Compound; Space group; Case; Functional; Remark; Result
Ge2SeS; P21/m; neutral Se vacancy, Se-rich; r2SCAN+rVV10; -; "unrelaxed formation energy 2.82 eV; change of net moment 0.0 μB"
alpha-V2O5; Pmmn; neutral V vacancy, V-rich; r2SCAN+rVV10; -; "unrelaxed formation energy 16.37 eV; change of net moment 1 μB"
O3-NaRhO2; -; chlorine-on-oxygen substitution (Cl_O); r2SCAN with HSE06 band edges; further charges may be stable; "unpaired electrons (charge +1) 0.00; unpaired electrons (charge 0) 1"
SnTe; Pnma, #62; antisite tellurium on the tin sublattice (Te_Sn), optimal growth conditions for forming the defect; r2SCAN+rVV10 with HSE06 band edges; further charges may be stable; formation energy with Fermi level in mid gap 1.24 eV
Ca9CdO10; C2/m; Li on Cd's site; r2SCAN with HSE06 band edges; further charges may be stable; emission width at 300 K (electron capture at charge 0) 0.58 eV
Ca4Nb2O9; P21/c, #14; oxygen self-interstitial (O_i); r2SCAN with HSE06 band edges; further charges may be stable; "zero phonon line (hole capture at charge -2) 2.48 eV; relaxation energy (hole capture at charge -2) 1.26 eV; mean phonon energy (hole capture at charge -2) 45 meV; lower bound on the Huang Rhys factor (hole capture at charge -2) 27.7; classical barrier to nonradiative capture (hole capture at charge -2) 0.30 eV; emission peak if radiative (hole capture at charge -2) 1.22 eV"
SrxCa1−xWO4 (x = 0.5); I41/a, #88; statistically disordered mixed crystal; DFT (r2SCAN); -; formation energy -2.9 eV/atom
Sr2Mg(BO3)2; C2/m, #12; (20-1) facet, terminated by BO over Sr; DFT (r2SCAN); -; "outer atoms move out from slab middle (B) -0.23 Å; outer atoms move out from slab middle (O) 0.08 Å"
Cd2OSe; I-42d, #122; (110) facet, terminated by Cd over OSe, from the bulk band edges; hybrid DFT (HSE06); -; electron affinity 5.3 eV
α-quartz SiO2; -; tin–carbon defect pair (Sn_Si–C_Si); PBE0; the host may rearrange around C_Si–Sn_Si(-1); transition level above valence band (0/-1) 6.23 eV
NaBS2; R-3c, #167; (11-20) facet, terminated by Na (out of Na2S) over NaS (out of Na2S) and S; DFT (r2SCAN); -; outer atoms move out from slab middle (Na) -0.50 Å
CuMnHfSe4; Imma; (110) surface, ending in Cu over MnHfSe4 and, on the other side, ending in MnHfSe4 over Cu; DFT (r2SCAN); -; "mean surface energy 0.49 J/m²; mean tensile surface stress averaged over directions 1.2 N/m"
Dy3CoGaSe7; P63, #173; (10-10) facet, terminated by half a layer of Co over Se, Se, Se, Dy, Dy, Se, GaSe, Dy, Se, Se, Se, Se, Dy, GaSe, Se, Dy, Dy, Se, Se, Se and 2 Co; DFT (r2SCAN); -; outer atoms move out from slab middle (Co) -0.82 Å
InP; -; nitrogen–nitrogen defect pair (N_P–N_P); hybrid DFT (HSE06); shallow levels aren't counted; only stable charge 0 e
Y2WO6; P212121, #19; niobium-on-tungsten substitution (Nb_W); r2SCAN with HSE06 band edges; -; "transition level above valence band (0/-1) 1.24 eV; transition level below conduction band (0/-1) 3.74 eV"
2-MnP4; P-1, #2; -; DFT (r2SCAN); -; formation energy -0.3 eV/atom
thoreaulite (SnTa2O6); -; antisite tin on the tantalum sublattice (Sn_Ta), optimal growth conditions for forming the defect; r2SCAN with HSE06 band edges; further charges may be stable; "formation energy with Fermi level at valence band top (charge 0) 1.29 eV; formation energy with Fermi level at valence band top (charge -1) 1.90 eV"
BaZnPF; P4/nmm; Ni on Zn's site; r2SCAN with HSE06 band edges; -; "transition level above valence band (+1/0) 0.36 eV; transition level below conduction band (+1/0) 0.87 eV; transition level above valence band (0/-1) 1.00 eV; transition level below conduction band (0/-1) 0.22 eV"
Ca(VxSc1−x)2O4 (x = 0.75); P21/c, #14; statistically disordered mixed crystal; r2SCAN+U; -; formation energy -3.0 eV/atom
Zn3TeSe2; Cc, #9; antisite tellurium on the zinc sublattice (Te_Zn), on the 4a site, fractional coordinates 0.03, 0.41, 0.02; DD-RSH-CAM; -; "transition level above valence band (-1/-2) 2.23 eV; transition level below conduction band (-1/-2) 0.58 eV"
ε-Bi2O3; Pccn; O vacancy, site 4c at 0.25 0.25 0.49; DD-RSH-CAM; -; "transition level above valence band (+2/0) 3.08 eV; transition level below conduction band (+2/0) 0.87 eV; transition level above valence band (0/-2) 3.75 eV; transition level below conduction band (0/-2) 0.20 eV"
La10Si8O3; P6/mmm, #191; (0001) facet, terminated by La7O3 over La3Si8; DFT (r2SCAN); -; work function 2.8 eV
BaMg2PtAg; I4mm; (110) surface, ending in half a plane of Mg over BaPtAg; DFT (r2SCAN); -; surface energy 0.8 J/m2
cubic HfV2O7; Pa-3, #205; oxygen self-interstitial (O_i); r2SCAN with HSE06 band edges; -; "zero phonon line (electron capture at charge +1) 2.59 eV; relaxation energy (electron capture at charge +1) 1.30 eV; emission peak if radiative (electron capture at charge +1) 1.30 eV; emission width at 300 K (electron capture at charge +1) 0.77 eV"
SrRu2O6; P63/mcm, #193; (0001) facet, terminated by half a layer of Sr over 3 O, from the bulk band edges; DFT (r2SCAN); -; electron affinity 2.6 eV
C16H6O8Pb2; C2/m, #12; hydrogen monovacancy (V_H), crystallographic position 8j, x/a = 0.09, y/b = 0.38, z/c = 0.72; r2SCAN+rVV10 with HSE06 band edges; -; "unpaired electrons (charge +1) 0.00; unpaired electrons (charge 0) 1; unpaired electrons (charge -1) 0.00"
4H-SiC; P63mc, #186; oxygen–titanium defect pair (O_i–Ti_Si); hybrid DFT (HSE06); -; "net spin moment (charge +1) 1 μB; net spin moment (charge 0) 0 μB; net spin moment (charge -2) 0 μB"
SrMn(SeO3)2; P21/c, #14; (011) facet, terminated by O over Mn; r2SCAN+U; -; surface energy 0.3 J/m2
Sc6RuZn5; Cmmm, #65; (001) facet, terminated by 3 Sc over RuZn2 and, on the other side, terminated by 3 Zn over 3 Sc; DFT (r2SCAN); -; "mean surface energy 1.55 J/m²; mean tensile surface stress averaged over directions 1.6 N/m"
Hf2Pd2InSb; I-42d; (100) surface, ending in half a plane of Pd over Hf2InSb, from the bulk band edges; hybrid DFT (HSE06); -; ionization potential 4.3 eV
FeB2O4; P-1, #2; -; r2SCAN+U; -; "energy above hull 17 meV/atom; density 4.14 g/cm³"
ordered zinc-blende In0.5Ga0.5As; -; diffusion of interstitial phosphorus, q = +1; DFT (r2SCAN); -; "migration barrier (within the (0 0 1) plane) 0.84 eV; upper bound on the migration barrier (in all three dimensions) 1.04 eV"